First-principles data

hydroxylated α-Al2O3(0001), with 15.3 bridging OH per nm², band of the O-H stretch of hydrogen-bonded OH bonded to two Al (the lower in wavenumber of 2 such; one mode per cell) at the reacting site after the step O-H* + Hf(OMe)4 → O-Hf(OMe)3* + MeOH, 1.4 nm² cell by r²SCAN+rVV10 (remark: the product may have lower forms) => d_avg of the bonds involved in the stretching mode 0.985 Å, Cartesian interatomic force constant along the bond 37.8 eV/Å², hydrogen-bonding distance r(H···O) 1.69 Å
D022 Al3Nb(112) / 7.3 F atoms per nm² / D022 Al3Nb(112) junction, bottom layer named first, in-plane close-packed rows parallel, upper lead aligned with lower lead by LAK + Landauer transport (remark: the same calculation in r2SCAN missed its lab check on sharp joins of pure metals; an idealized interface; sensitive to the cell, as the crystal has few channels; a lower structure may exist) => Sharvin-corrected specific resistance 16.3 fΩ m², average electron reflection coefficient 61.3 %, area-normalized Landauer conductance 0.03751 ×10¹⁵ S/m²